Simulation summary

DFT-PBEsol gives a (001)-cut slab of yttrium monosulfide (thickness ~11 Å, Gd replacing the outermost Y atoms) a net magnetic moment of 1.7 μB/atom.